First-principles data

hybrid DFT (HSE06) predicts that tetragonal AlBi2O6Sc in P4/mmm, #123 (pressurized to 8 GPa) has a calculated smallest direct gap of 2.228 eV. PBE+D3(BJ) predicts that orthorhombic B3N4Sc in Pmm2, #25 has a volume of 10.6 Å³ per atom. DFT-LDA predicts that rock-salt ClLi (under biaxial strain of +4.5% in the (110) plane) has a lowest optical phonon at the zone centre (negative if imaginary) of 122.2 cm⁻¹, a mean electronic relative permittivity of 3.094 and a long-wavelength refractive index (mean over directions) of 1.759. When unstrained ClLi (Fm-3m) is measured, the electronic permittivity is 2.78. When unstrained ClLi (rocksalt, Fm-3m) is measured, the refractive index is 1.66 (single crystal). DFT-LDA predicts that orthorhombic HfSe4Ti in Cmmm, #65 (uniaxial strain ε = +1.5% along [100]) has a density of states within about 0.2 eV of the Fermi level of 0.160 states/eV per atom, an energy relative to the unstrained cell of 2.515 meV/atom and a uniaxial stress, positive in tension of 2.373 GPa.